Calculated properties

Crystal, Space group, Case, Method, Remark, Surface formation energy [J m⁻²]
Y5PdTe4, I4/m, "(100) surface, 9.5 Å film", HSE06, doubtful: it includes the strain energy of another functional's geometry, 0.82
GaAlSb2, I-42d, "(110) slab, 17.4 Å slab", HSE06, -, 0.59
Pd3Ni, I4/mmm, "(100) slab, 7.6 Å slab", MS1, doubtful: it includes the strain energy of another functional's geometry, 1.67
Sr2Zn3O5, Immm, "(010) surface, 4.2 Å film", rigid-ion Morse (force field), -, 0.84
pyrite-type lead dioxide, Pa-3, "(110) slab, 7.6 Å slab", HSE06, doubtful: it includes the strain energy of another functional's geometry, 1.01
Hg2Zn3Se2Te3, R3m, "(11-20) slab, 6.5 Å slab", HSE06, -, 0.24
HfNb2VC4, I4/mmm, "(100) slab, 6.6 Å slab", PBEsol, -, 1.60
Sr2SiO4 (strontium orthosilicate), Fddd, "(010) slab, 10.2 Å slab", HISS, doubtful: it includes the strain energy of another functional's geometry, 1.15
GaAlS3, Pnma, "(010) surface, 7.1 Å film", PET-OMat-S (machine-learned potential), -, 0.35
MoPt2, Immm, "(110) slab, 6.8 Å slab", HSE06, doubtful: it includes the strain energy of another functional's geometry, 2.24
ScAgGa, Immm, "(100) slab, 4.5 Å slab", SevenNet-0 (machine-learned potential), -, 1.11
Rh2Ga5, C2/c, "(001) slab, 10.7 Å slab", r²SCAN, doubtful: it includes the strain energy of another functional's geometry, 1.27
KInSbH, R3m, "(11-20) slab, 11.3 Å slab", MS-PBEl, doubtful: it includes the strain energy of another functional's geometry, 0.34
CoPd2Al3, P4/mmm, "(110) slab, 4.1 Å slab", PET-OMat-S (machine-learned potential), -, 1.51
oP10-iron tetraboride, -, "(010) slab, 7.9 Å slab", LDA, doubtful: it includes the strain energy of another functional's geometry, 4.21
Sc4ZrNi5, P4/mmm, "(101) slab, 12.2 Å slab", PBEsol, -, 2.00